{"compound": "quartz (SiO2)", "space_group": "P3221, #154", "system": "F in an interstitial position, charge 0, spin 1/2, about C1 symmetry, nucleus: O with 2 Si at 1.60 to 1.62 Å, 2.57 Å from the atom with the most spin", "method": "PBEsol on HSE06 geometries", "¹⁷O hyperfine coupling (A_xx + A_yy + A_zz)/3 [MHz]": -9.81, "anisotropic part b of the ¹⁷O hyperfine interaction (A∥ = a_iso + 2b) [MHz]": -9.54, "¹⁷O NQCC [MHz]": -4.82, "Voronoi spin population of the atom [electrons]": 0.056}
{"compound": "free-standing (111) slab of monoclinic (P21/c) HfO2 with 5 cation layers", "system": "4 O replaced by 2 F apiece on each surface per 49 Å² cell", "method": "r2SCAN on r2SCAN+rVV10 geometries", "remark": "not checked against measurements", "surface formation energy (mean of both faces, relative to the crystal and free HF and H2O at 0 K) [J/m^2]": -0.86, "ΔE vs. bulk m-phase (P21/c) and free HF and H2O at 0 K [meV per cation]": -261.4, "total-energy change per oxygen atom of the bare film replaced by 2 F, with uptake of HF and release of H2O (exothermic if negative) [eV]": -1.781, "absolute value of the vacuum-level discontinuity across the film [eV]": 0.00}